Computed values

| Formula | Symmetry | Case | Functional | Remark | net spin moment [μB per atom] |
|---|---|---|---|---|---|
| DySI | Pmmn | - | BEEF-vdW | not the ground state | 1.67 |
| UIrAl | P-62m | (10-10)-oriented surface, 17.7-Å-thick slab | r2SCAN | - | 0.74 |
| Fe5O8 | - | (110) thin film, film thickness ~10 Å | PBEsol | - | 1.23 |
| Tl2VCl6 | Fm-3m | - | optB86b-vdW+U | - | 0.11 |
| Co3TlInO8 | Cm | - | HSE06 | - | 0.08 |
| D019 Ni3In | - | - | PBEsol+SOC | - | 0.12 |
| VCo3Ni3 | P63/m | (10-10) surface, 11.4 Å film | r2SCAN | doubtful | 0.84 |
| FrRuF6 | R-3m | (11-20) surface, 12.2 Å film | HISS | - | 0.38 |
| CrFe3Sb4 | P-3m1 | - | TM | - | 0.66 |
| HfTaV2S8 | P2/m | - | HSE06+D3(BJ) | - | 0.25 |
| Pt6Ni5Si | Cmmm | (010) surface, 17.3 Å film | r2SCAN | doubtful | 0.47 |
| RbCo3O6 | - | (010) film, about 13 Å thick (on the ordered crystal's own axes) | HSE06 | - | 0.33 |